1. amorphous InGaZnO4 (cooled at 270 K/ps), O atom (neighbours Ga at 1.91 Å (which has 4 O), Zn at 1.94 Å (3 O), Zn at 2.02 Å (3 O), Zn at 2.21 Å (6 O); 3.03 Å from the defect) at an O vacancy (charge 0; the missing O was bonded to 1 In, 1 Ga and 2 Zn; nearest metals Ga at 1.5 Å, In at 1.9 Å, Zn at 2.2 Å, Zn at 2.5 Å and In at 3.5 Å): DFT-r2SCAN (remark: such values missed their lab check; a learned potential made the glass; the sign means little, as η is near 1) ¹⁷O quadrupole coupling constant (C_Q) 2.69 MHz, EFG asymmetry parameter η 0.96